gas-phase reaction MoOCl4 + Si(NH2)(OSiH3)3 → Mo(OSi(OSiH3)3)(NH2)Cl4, second reactant: a molecular model of an amino group on oxide; surface modeled: silicon oxynitride / transition-state theory with Eckart tunneling on PBE0-D3(BJ)//ωB97X-D3(BJ) (ωB97X-V for some structures) (remark: not checked against measurements) / log₁₀[k<sub>∞</sub>(100 °C)/(cm³ molec⁻¹ s⁻¹)]: -28.0 / log₁₀[k<sub>∞</sub>(200 °C)/(cm³ molec⁻¹ s⁻¹)]: -25.8 / log₁₀[k<sub>∞</sub>(300 °C)/(cm³ molec⁻¹ s⁻¹)]: -24.3 / log₁₀[k<sub>∞</sub>(400 °C)/(cm³ molec⁻¹ s⁻¹)]: -23.3
the gas-phase reaction MoOCl4 + SiH(OSiH3)3 → MoH(O)Cl3 + SiCl(OSiH3)3, second reactant: a molecular model of a hydride; surface modeled: silica / transition-state theory with Eckart tunneling on PW6B95-D3(BJ)//ωB97X-D3(BJ) (remark: not checked against measurements; part of the path wasn't followed, so the barrier may be higher) / log₁₀[k<sub>∞</sub>(100 °C)/(cm³ molec⁻¹ s⁻¹)]: -23.4 / log₁₀[k<sub>∞</sub>(200 °C)/(cm³ molec⁻¹ s⁻¹)]: -21.8 / log₁₀[k<sub>∞</sub>(300 °C)/(cm³ molec⁻¹ s⁻¹)]: -20.8 / log₁₀[k<sub>∞</sub>(400 °C)/(cm³ molec⁻¹ s⁻¹)]: -20.0